First-principles data

Cu<sub>2</sub>InAlO<sub>4</sub> (P-3m1, No. 164) | DFT (PBE) | Hill shear modulus 46.39 GPa | Hill-averaged Young's modulus 125.1 GPa | elastic tensor component C<sub>11</sub> 183.9 GPa | elastic tensor component C<sub>12</sub> 80.94 GPa | elastic tensor component C<sub>13</sub> 96.65 GPa
GeSi<sub>3</sub>O<sub>8</sub> (P2/m, No. 10) | rigid-ion Morse (force field) | Hill shear modulus 145.5 GPa | Hill-averaged Young's modulus 375.4 GPa | VRH Poisson's ratio 0.290 | longitudinal wave velocity of the polycrystalline aggregate 10.37 km/s | polycrystalline transverse sound velocity 5.636 km/s | θ<sub>D</sub> from the mean sound velocity 913.4 K
IrHf2TaO8 (Cmm2) | MACE-MPA-0 (machine-learned potential) | Hill shear modulus 79.87 GPa | Hill-averaged Young's modulus 213.5 GPa | VRH Poisson's ratio 0.337 | longitudinal wave velocity of the polycrystalline aggregate 5.778 km/s | polycrystalline transverse sound velocity 2.868 km/s | θ<sub>D</sub> from the mean sound velocity 415.9 K
Rb2KCrF6 (Fm-3m), on the lattice of Rb2AgCrF6 | DFT (PBE) | Hill shear modulus 21.13 GPa | Hill-averaged Young's modulus 55.83 GPa | elastic tensor component C<sub>11</sub> 111.7 GPa | elastic tensor component C<sub>12</sub> 22.16 GPa | elastic tensor component C<sub>44</sub> 12.11 GPa | largest local magnetic moment (spin contribution) 2.798 μ_B